Relaxed structures from a DFT study of the aqueous cleavage of the Si-Ge bond of SiH(GeH3)2-GeH3 (a cluster model of SiGe) by acid hydrolysis with H3O⁺; 3 further explicit waters

They can include metastable forms and fragments. Learned potentials proposed many of the starting structures.

The reactants' complex (3 Ge, 19 H, 4 O and 1 Si atoms, charge +1, singlet), relaxed in B3LYP-D4 in a continuum of water:
27
pbc="F F F"
Ge 2.718 -0.391 0.493
Si 0.528 0.277 1.178
Ge 0.693 1.816 3.001
Ge -0.801 -1.596 1.845
O 0.579 1.815 -2.61
O -1.168 -0.083 -2.582
O 0.119 -2.216 -1.957
O -3.013 0.435 -0.852
H 3.564 0.834 0.086
H 2.675 -1.353 -0.715
H 3.443 -1.118 1.644
H -0.142 0.963 0.041
H 1.413 1.152 4.194
H 1.493 3.073 2.596
H -0.704 2.268 3.476
H -0.369 -2.095 3.239
H -2.293 -1.199 1.914
H -0.677 -2.783 0.864
H 0.63 2.26 -1.748
H -0.502 0.692 -2.583
H 0.386 2.52 -3.249
H -0.661 -0.932 -2.311
H -1.889 0.105 -1.883
H 1.036 -1.983 -1.73
H -0.24 -2.603 -1.141
H -3.897 0.211 -1.186
H -2.921 -0.067 -0.025

The products' complex (3 Ge, 19 H, 4 O and 1 Si atoms, charge +1, singlet), relaxed in B3LYP-D4 in a continuum of water:
27
pbc="F F F"
Ge 1.232 2.367 -1.049
Si -0.756 1.905 0.196
Ge -0.271 1.515 2.508
Ge -1.954 -2.444 1.678
O 0.055 -1.355 -1.465
O 1.129 -0.541 -3.653
O -1.452 0.548 -0.539
O 1.757 -1.459 0.448
H 0.947 2.403 -2.565
H 2.311 1.3 -0.781
H 1.788 3.739 -0.62
H -1.715 3.036 0.074
H 0.85 0.47 2.665
H 0.204 2.838 3.146
H -1.514 1.021 3.277
H -2.584 -3.343 2.756
H -1.592 -3.29 0.446
H -2.963 -1.353 1.275
H -0.582 -0.631 -1.157
H 1.972 -0.981 -3.851
H -0.687 -1.78 2.241
H 1.348 0.404 -3.584
H 0.509 -1.032 -2.326
H 0.764 -1.424 -0.723
H -2.25 0.166 -0.136
H 2.213 -0.601 0.469
H 1.238 -1.482 1.27
